First-principles data

compound  space group  theory  heat of formation [eV per atom]
VPt2Zn  #139  DFT-r2SCAN  -0.61